Simulation summary

Si in Fd-3m, Sb on Si's site at the extrinsic stacking fault on (111), charge +1, relative to its site in the bulk
functional: r2SCAN (VASP)
remark: not checked against measurements
site energy (1.2 Å from the fault's middle, in cubic stacking): -0.002 eV
site energy (2.0 Å from the fault's middle, in hexagonal stacking): -0.054 eV
site energy (4.3 Å from the fault's middle, in hexagonal stacking): -0.052 eV
site energy (5.1 Å from the fault's middle, in cubic stacking): -0.006 eV
site energy (13.8 Å from the fault's middle, in cubic stacking): -0.001 eV

cubic scandium trialuminide in No. 221, W substituting for Al at the (111) antiphase boundary, displacement vector 1/2[1-10], relative to its bulk site
functional: r2SCAN (VASP)
remark: not checked against measurements
site energy (1.1 Å from the fault's middle, beside 8 Al and 4 Sc): -0.049 eV
site energy (1.1 Å from the fault's middle, beside 9 Al and 3 Sc): -1.020 eV
site energy (3.5 Å from the fault's middle, beside 4 Sc and 8 Al): 0.125 eV
site energy (10.6 Å from the fault's middle, beside 4 Sc and 8 Al): 0.010 eV

cubic gallium(III) phosphide in No. 216, As substituting for P at the (110) antiphase boundary, laterally shifted from the ideal geometry, q = 0, referenced to the corresponding bulk site
functional: PBEsol on rescaled r2SCAN geometries (VASP)
remark: not checked against measurements; the reference site may not be converged
site energy (1.0 Å from the fault's middle, beside 1 P and 3 Ga): 0.026 eV
site energy (2.9 Å from the fault's middle, beside 4 Ga): 0.032 eV
site energy (4.8 Å from the fault's middle, beside 4 Ga): -0.008 eV

SiC in P63mc, Al on Si's site at the double Shockley stacking fault (6,2) on (0001), 4H polytype, Zhdanov numbers counted towards the Si face, charge -1, relative to its hexagonal site in the bulk on the polar fault's lower-energy side
functional: HSE06 on r2SCAN geometries (VASP)
remark: not checked against measurements; uncertain by about 0.01 eV from the potential step across the fault
site energy (0.9 Å from the fault's middle towards the anion face, in cubic stacking): 0.214 eV
site energy (1.6 Å from the fault's middle towards the cation face, in cubic stacking): 0.147 eV
site energy (4.1 Å from the fault's middle towards the cation face, in cubic stacking): 0.072 eV

InAs in F-43m, C on In's site at the intrinsic stacking fault on (111), charge +1, relative to its site in the bulk on the polar fault's lower-energy side
functional: PBEsol on rescaled r2SCAN geometries (VASP)
remark: not checked against measurements; uncertain by about 0.005 eV from the potential step across the fault
site energy (0.4 Å from the fault's middle towards the cation face, in hexagonal stacking): 0.007 eV
site energy (3.1 Å from the fault's middle towards the anion face, in hexagonal stacking): 0.076 eV
site energy (4.0 Å from the fault's middle towards the cation face, in cubic stacking): -0.030 eV

cubic ruthenium metal in No. 225, substitutional Cu on the Ru site at the (111) intrinsic stacking fault, ΔE = E(site) − E(bulk site)
functional: r2SCAN (VASP)
remark: not checked against measurements
site energy (1.1 Å from the fault's middle, in hexagonal stacking): 0.308 eV
site energy (3.2 Å from the fault's middle, in cubic stacking): 0.058 eV
site energy (5.4 Å from the fault's middle, in cubic stacking): -0.065 eV
site energy (9.8 Å from the fault's middle, in cubic stacking): -0.017 eV

cubic gallium(III) arsenide in No. 216, Al substituting for Ga at the (110) antiphase boundary, laterally shifted from the ideal geometry, q = 0, referenced to the corresponding bulk site
functional: HSE06 on r2SCAN geometries (VASP)
remark: not checked against measurements
site energy (0.9 Å from the fault's middle, beside 1 Ga and 3 As): 0.247 eV
site energy (3.0 Å from the fault's middle, beside 4 As): 0.008 eV
site energy (5.0 Å from the fault's middle, beside 4 As): 0.003 eV

cubic copper in No. 225, Ru solute atom at the (100) surface, surface: vicinal (9 -1 1) (no reconstruction), step-edge direction: [011], terrace width: 11.4 Å, coverage: 1 Ru per 7.6 Å of step, reference: Ru substituted for top-layer Cu at mid-terrace
functional: GGA-PBEsol
remark: not checked against measurements
site energy (in place of a step-edge Cu atom): 0.14 eV
site energy (in place of a top-layer Cu atom at the step's foot): -0.48 eV
site energy (attached to the step as an adatom, with the extra Cu atom at the bulk's energy): 0.82 eV
site energy (as an adatom on the terrace, with the extra Cu atom at the bulk's energy): 1.48 eV

cubic aluminium phosphide in No. 216, substitutional In on the Al site at the (111) intrinsic stacking fault, net charge 0, measured from its energy on the bulk site
functional: r2SCAN (VASP)
remark: not checked against measurements
site energy (0.4 Å from the fault's middle towards the cation face, in hexagonal stacking): -0.017 eV
site energy (2.8 Å from the fault's middle towards the anion face, in hexagonal stacking): -0.019 eV
site energy (3.6 Å from the fault's middle towards the cation face, in cubic stacking): 0.004 eV
site energy (5.9 Å from the fault's middle towards the anion face, in cubic stacking): 0.002 eV
site energy (9.9 Å from the fault's middle towards the cation face, in cubic stacking): 0.000 eV

Ag in Fm-3m, Sc on Ag's site at the intrinsic stacking fault on (111), relative to its site in the bulk
functional: PBEsol on rescaled r2SCAN geometries (VASP)
remark: not checked against measurements
site energy (1.2 Å from the fault's middle, in hexagonal stacking): 0.006 eV
site energy (3.6 Å from the fault's middle, in cubic stacking): -0.001 eV

BAs in F-43m, In on B's site at the coherent twin boundary on (111), a rotation twin, charge 0, relative to its site in the bulk
functional: HSE06 on r2SCAN geometries (VASP)
remark: not checked against measurements
site energy (1.1 Å from the fault's middle towards the anion face, in hexagonal stacking): -0.143 eV
site energy (1.7 Å from the fault's middle towards the cation face, in cubic stacking): -0.109 eV

hexagonal germanium in No. 194, Ga substituting for Ge at the I3-type (T2) stacking fault on the (0001) plane, net charge -1, measured from its energy on the bulk site
functional: r2SCAN (VASP)
remark: not checked against measurements
site energy (1.2 Å from the fault's middle, in hexagonal stacking): -0.008 eV
site energy (2.1 Å from the fault's middle, in cubic stacking): -0.004 eV
site energy (4.5 Å from the fault's middle, in cubic stacking): -0.004 eV
site energy (5.3 Å from the fault's middle, in hexagonal stacking): -0.010 eV
site energy (11.1 Å from the fault's middle, in hexagonal stacking): -0.002 eV

cubic aluminum antimonide in No. 216, substitutional Sc on the Al site at the (111) intrinsic stacking fault, net charge 0, measured from its energy on the bulk site
functional: PBEsol on rescaled r2SCAN geometries (VASP)
remark: not checked against measurements
site energy (0.5 Å from the fault's middle towards the cation face, in hexagonal stacking): -0.070 eV
site energy (3.1 Å from the fault's middle towards the anion face, in hexagonal stacking): -0.041 eV

cubic indium(III) phosphide in No. 216, substitutional Se on the P site at the (111) intrinsic stacking fault, charge state +1, relative to its bulk site on the lower-energy side of the polar fault
functional: PBEsol on rescaled r2SCAN geometries (VASP)
remark: not checked against measurements; uncertain by about 0.005 eV from the potential step across the fault
site energy (0.4 Å from the fault's middle towards the anion face, in hexagonal stacking): 0.009 eV
site energy (3.0 Å from the fault's middle towards the cation face, in hexagonal stacking): -0.005 eV

cubic aluminum in No. 225, substitutional Ir on the Al site at the (111) intrinsic stacking fault, ΔE = E(site) − E(bulk site)
functional: r2SCAN (VASP)
remark: not checked against measurements; a relaxation didn't converge; the reference site may not be converged
site energy (1.2 Å from the fault's middle, in hexagonal stacking): 0.088 eV
site energy (3.5 Å from the fault's middle, in cubic stacking): 0.140 eV
site energy (5.8 Å from the fault's middle, in cubic stacking): -0.075 eV
site energy (10.4 Å from the fault's middle, in cubic stacking): -0.032 eV